Simulation summary

YCuF6 [R-3], Zn substituting for Cu, 1 in 4
functional: r²SCAN
total spin moment per cell: 7 Bohr magnetons
largest local magnetic moment (spin contribution): 1.267 Bohr magnetons

ordered Mg$_{0.75}$Zn$_{0.25}$O [P$\bar{4}$3m], neutral missing zinc atom (v$_\text{Zn}$), 32-atom cell
functional: GGA-PBEsol
total spin moment per cell: 2 Bohr magnetons
largest local magnetic moment (spin contribution): 0.295 Bohr magnetons

Mn2As2O7 [C2/m], (110) surface, 10.4 Å film
functional: HSE
remark: not the ground state
net magnetic moment μ: 0.91 μB/atom

BaSrO2 [P-6m2]
functional: GGA-PBEsol
volume per atom: 18.2 Å3/atom

Ta7V6 [R-3m], (10-11) surface, 12.9 Å film
functional: HSE12
calculated band gap: 0.00 eV

CaPtAl2, (11-20) film, about 9 Å thick (on the ordered crystal's own axes), with In for the outermost Al
functional: GGA-PBEsol
work function φ: 3.83 eV

WPt6Au [P4/mmm], neutral Pt vacancy (next to 4 Au and 8 Pt), 32-atom cell, from the pure elements
functional: GGA-PBEsol
E$_f$: 1.22 eV

ordered In$_{0.75}$Al$_{0.25}$As [R3m], neutral missing arsenic atom (v$_\text{As}$) (site 6 of 8), 48-atom cell
functional: HISS
remark: doubtful
total spin moment per cell: 1 Bohr magnetons

MnSc$_2$MgO$_6$ [R$\bar{3}$], (11$\bar{2}$0) face, 7.9 Å film
functional: HSEsol
largest local magnetic moment (spin contribution): 2.733 Bohr magnetons

InPdPtLa [R3m]
functional: PET-OMat-S (machine-learned potential)
remark: without LO-TO splitting
ω$_{max}$(Γ): 164 cm-1

ordered InSbS$_{1.5}$Te$_{1.5}$ [Pm]
functional: HSE06+D3(BJ)
near-Fermi-level density of states (DOS, window half-width ≈ 0.2 eV): 0.130 states/eV per atom

ScZr7 [Immm], neutral O interstitial, 24-atom cell
functional: GGA-PBEsol
near-Fermi-level density of states (DOS, window half-width ≈ 0.4 eV): 0.977 states/eV per atom

La$_8$GeP$_3$Te$_4$ [R$\bar{3}$m], iodine on the tellurium site (I$_\text{Te}$) (site 1 of 2), 1 in 8
functional: GGA-PBEsol
near-Fermi-level density of states (DOS, window half-width ≈ 0.4 eV): 0.402 states/eV per atom

Zr$_2$S [P6$_3$/mmc], tin on the zirconium site (Sn$_\text{Zr}$), 1 in 16
functional: GFN1-xTB (tight binding)
near-Fermi-level density of states (DOS, window half-width ≈ 0.4 eV): 4.004 states/eV per atom

NiCo$_3$Mn$_4$ [P4/mmm]
functional: MACE-MPA-0 (machine-learned potential)
remark: without LO-TO splitting
ω$_{max}$(Γ): 259 cm-1

Ru3Pt4NiAl4 [Cm]
functional: AM05
near-Fermi-level density of states (DOS, window half-width ≈ 0.4 eV): 0.750 states/eV per atom

Cu$_2$AuPd$_5$ [I4/mmm], silver on the copper site (Ag$_\text{Cu}$), 1 in 8
functional: GGA-PBEsol
near-Fermi-level density of states (DOS, window half-width ≈ 0.4 eV): 0.892 states/eV per atom

LaHfGe3 [P63/mmc], (11-20) surface, 12.8 Å film
functional: r²SCAN+SOC
remark: doubtful: it includes the strain energy of another functional's geometry
surface energy σ: 1.34 J m⁻²

CuCo$_3$ [P3m1]
functional: BEEF-vdW
near-Fermi-level density of states (DOS, window half-width ≈ 0.4 eV): 0.869 states/eV per atom
spin polarization P close to the Fermi level: -63.20 %
largest local magnetic moment (spin contribution): 1.650 Bohr magnetons

Ni$_5$Pd [P$\bar{6}$2m], (10$\bar{1}$0) face, 3.8 Å film
functional: LDA
net magnetic moment μ: 0.66 μB/atom

Pd$_2$NbZr$_3$ [P4/mmm], (110) face, 9.5 Å film
functional: r²SCAN
near-Fermi-level density of states (DOS, window half-width ≈ 0.2 eV): 1.209 states/eV per atom

HgZn3Te4 [R3m], Sb substituting for Te (site 4 of 4), 1 in 16
functional: HSE
calculated largest gap near E$_F$: 1.122 eV
calculated ε(lowest unoccupied) − ε(highest occupied): 0.000 eV

ordered ZnSe$_{0.5}$Te$_{0.5}$ [Cm], (010) face, 8.3 Å film
functional: LDA
calculated minimum direct band gap: 1.750 eV
expt.: bulk ZnSe0.5Te0.5 (alloy, F-43m): band gap = 2.3 eV

Nb3WNi4Ge4 [Pm]
functional: r²SCAN
ΔE$_f$: -0.41 eV/atom

Ni$_7$CoGe$_4$ [Pm], silver on the nickel site (Ag$_\text{Ni}$) (site 2 of 7), 1 in 14
functional: PET-OMat-S (machine-learned potential)
energy of substitution: 1.55 eV

YSc4Ir5 [P4/mmm], (101) surface, 9.5 Å film
functional: LDA
remark: doubtful: it includes the strain energy of another functional's geometry
surface energy σ: 2.70 J m⁻²

Sn$_2$CdO$_2$Br$_2$ [C2/m]
functional: rVV10
remark: without LO-TO splitting
ω$_{max}$(Γ): 410 cm-1

Y$_5$Te, film, in (110) orientation,, about 13 Å thick, with La for the outermost Y
functional: GGA-PBEsol
near-Fermi-level density of states (DOS, window half-width ≈ 0.2 eV): 1.457 states/eV per atom

SnAgPd$_2$ [Fm$\bar{3}$m], (110) face, 9.0 Å film
functional: HSE
calculated band gap: 0.00 eV

BiSbOS$_2$ [Cmc2$_1$]
functional: evGW0@PBEsol
onset energy of strong light absorption (abs. coeff. 10/μm): 2.506 eV
optical reflectivity at a wavelength of 589 nm: 32.68 %
optical constant n at 589 nm: 3.664
Im(ñ) at 589 nm: 0.137
optical constant n at 193 nm: 1.464
Im(ñ) at 193 nm: 2.233

SnAuNiSb [P3m1], (11$\bar{2}$0) face, 4.1 Å film
functional: HISS+SOC
calculated band gap: 0.00 eV

ordered BaSe$_{0.25}$Te$_{0.75}$ [Pmmm], neutral missing barium atom (v$_\text{Ba}$) (site 3 of 3), 32-atom cell, from the pure elements
functional: PET-OMat-S (machine-learned potential)
E$_f$: 5.58 eV